Calculated properties

[PET-OMat-S (machine-learned potential)] TlCuZrN2 [P-4m2], neutral Cu vacancy, 40-atom cell, from the pure elements: ΔEf = -0.13 eV
[DFT-r2SCAN] BaSr₂Ti₃O₉ [P4/mmm], neutral interstitial oxygen (Oᵢ), 30-atom supercell, elemental reference states (remark: doubtful: the cell's symmetry or starting geometry may have kept it from a lower structure): ΔEf = 4.53 eV
[DFT (LDA)] Sr2TiNbO6 [P4/mmm], neutral O vacancy (next to 1 Nb and 1 Ti), 30-atom cell, from the pure elements: ΔEf = 6.74 eV
[DFT (LDA)] SbInSeTe₂, neutral tellurium antisite on the selenium site (Te_Se) in a sheet, 35-atom supercell, elemental reference states (remark: doubtful: it includes the strain energy of another functional's geometry): ΔEf = 0.41 eV
[DFT-PBEsol] ordered Zr₀.₅Ti₀.₅Si [P2₁/m], neutral vacant silicon site (Va_Si) (next to 2 Si, 3 Ti and 4 Zr), 32-atom supercell, elemental reference states: ΔEf = 2.94 eV
[MS2] ordered Sn₀.₇₅Si₀.₂₅O₂ [Cmmm], neutral interstitial oxygen (Oᵢ), 24-atom supercell, elemental reference states (remark: doubtful: it includes the strain energy of another functional's geometry): ΔEf = 1.83 eV
[revPBE] Na3BN2 [P21/c], neutral B interstitial, 24-atom cell, from the pure elements (remark: doubtful: it includes the strain energy of another functional's geometry): ΔEf = 3.04 eV
[DFT-r2SCAN] ordered Nb₃Al₀.₅In₀.₅ [Pm-3], neutral niobium antisite on the indium site (Nb_In), 32-atom supercell, elemental reference states: ΔEf = -0.17 eV
[rev-vdW-DF2] B20 RhGe [P2₁3], neutral germanium antisite on the rhodium site (Ge_Rh), 32-atom supercell, Rh-rich conditions (remark: doubtful: it includes the strain energy of another functional's geometry): ΔEf = 3.90 eV
[PBE+D3(BJ)] AlSb [F-43m], neutral lithium at an interstitial site (Liᵢ), 32-atom supercell, Sb-rich conditions: ΔEf = 0.39 eV
[PET-OMat-S (machine-learned potential)] ordered In₀.₅Al₀.₅N [P3m1], neutral nitrogen antisite on the aluminum site (N_Al), 36-atom supercell, elemental reference states: ΔEf = 7.18 eV
[PET-OMat-S (machine-learned potential)] C [C2/m], neutral monovacancy (Va_C) (site 2 of 2), 36-atom supercell, elemental reference states (remark: doubtful: it includes the strain energy of another functional's geometry): ΔEf = 7.41 eV
[DFT (LDA)] AlAs [Cmc21], neutral As vacancy, under -1% of biaxial strain in the (10-10) plane, 32-atom cell, Al-rich (remark: doubtful: it includes the strain energy of another functional's geometry): ΔEf = 3.17 eV
[DFT-PBEsol] rhombohedral LaOF, neutral vacant lanthanum site (Va_La), 24-atom supercell, elemental reference states: ΔEf = 14.18 eV
[vdW-DF-C09] 2H-WTe2 [P63/mmc], neutral Li interstitial, 24-atom cell, from the pure elements: ΔEf = 0.20 eV
[PET-OMat-S (machine-learned potential)] IrCo₂ [Immm], neutral vacant iridium site (Va_Ir), (010) biaxial strain ε = +4.5%, 24-atom cell, Co-rich limit: ΔEf = 2.02 eV
[PET-OMat-S (machine-learned potential)] BiSbSeTe₂, neutral vacant tellurium site (Va_Te) (next to 2 Bi and 1 Sb) in a sheet, 20-atom supercell, elemental reference states: ΔEf = 1.47 eV
[DFT-PBE] rock-salt PbSe [Fm-3m], neutral Pb vacancy, 32-atom cell, Pb-rich (remark: doubtful): ΔEf = 2.45 eV
[optB88-vdW] YScAlN₃ [Pm], neutral vacant nitrogen site (Va_N) (site 3 of 6), 24-atom supercell, elemental reference states (remark: doubtful: it includes the strain energy of another functional's geometry): ΔEf = 4.26 eV
[rVV10] ordered GeS₀.₅Se₀.₂₅Te₀.₂₅ [Pm], neutral vacant selenium site (Va_Se), 32-atom supercell, elemental reference states: ΔEf = 1.95 eV
[DFT-PBE] ordered MgGe₀.₅Si₀.₅O₃ [R3], neutral vacant oxygen site (Va_O) (site 1 of 2), 40-atom supercell, elemental reference states (remark: doubtful: it includes the strain energy of another functional's geometry): ΔEf = 4.76 eV
[DFT-PBEsol] GeSb₂Te₄ [R-3m], neutral vacant antimony site (Va_Sb), 28-atom supercell, elemental reference states: ΔEf = 0.66 eV
[optB88-vdW] Sn2GeSi5 [P-42m], neutral Sn-on-Ge antisite, 32-atom cell, from the pure elements (remark: doubtful: it includes the strain energy of another functional's geometry): ΔEf = 0.34 eV
[DFT-PBEsol] cubic AlP, neutral vacant aluminum site (Va_Al), 32-atom supercell, Al-rich conditions (remark: doubtful): ΔEf = 5.21 eV